Computed values

Task: estimate the SevenNet-l3i5 (machine-learned potential) result for HfZrC (space group P3m1).
Answer: formation energy -0.73 eV per atom

Q: What does r2SCAN give for the (010) surface of La3Ni4Si2 (space group C2/m) (8.0 Å film)?
A: The density of states within about 0.2 eV of the Fermi level is 0.841 states/eV per atom.